Computed values

trigonal Na6S5O in P3, +2% uniaxial strain along [1-100] by WC → volume 22.0 Å³/atom
rhombohedral NaTiNBr in R3m by DFT-r2SCAN → mean Fermi velocity 2.530 10⁵ m/s, largest spin moment on one atom 0.867 μB